Formula & Symmetry & Method & Remark & Energy of formation [eV/atom] \\
\hline
tetragonal ordered Mg0.25Hg0.75S & I-42m, No. 121 & MACE-MPA-0 (machine-learned potential) & - & -0.45 \\
MgAgZn & I4mm & rSCAN & doubtful: it includes the strain energy of another functional's geometry & -0.12 \\
Rb2PbSe2O8 & R-3m & MACE-MPA-0 (machine-learned potential) & - & -1.36 \\
cubic ordered NiAl0.75In1.25 & P-43m, No. 215 & MS1 & - & -0.23 \\
tetragonal BaAuIn3 & I4mm, No. 107 & PET-MAD-S 1.6 (machine-learned potential) & - & -0.63 \\
monoclinic LaCN2Br & P21/m, No. 11 & DFT-LDA & doubtful: it includes the strain energy of another functional's geometry & -1.39 \\
Sr4Ir4AlGaSi2 & I4mm & HSE & - & -0.74 \\
tetragonal Y3PtNi2 & P4/mmm, No. 123 & optB86b-vdW & doubtful: it includes the strain energy of another functional's geometry & -0.68 \\
tetragonal BaCo2C2 & I4/mmm, No. 139 & MS1 & - & 0.10 \\
BeZnSn2As4 & I-4 & MACE-MPA-0 (machine-learned potential) & - & -0.19 \\
CaS3 & Aea2 & PET-OMat-S+D3(BJ) (machine-learned potential) & - & -1.16 \\
tetragonal CaYS2 & P4/mmm, No. 123 & PET-MAD-S 1.6 (machine-learned potential) & - & -2.34 \\
monoclinic SrNa2SiS3Se & Cm, No. 8 & HSE & - & -1.38 \\
tetragonal ordered Ba0.5Sr0.5MgSi0.75Ge0.25 & I4mm, No. 107 & BLYP & doubtful: it includes the strain energy of another functional's geometry & -0.46 \\
tetragonal Ag2ZnSe4 & I41/a, No. 88 & GGA-PBEsol & - & -0.04 \\
ZrTi2N3 & P4/mmm & r2SCAN+rVV10 & - & -1.96 \\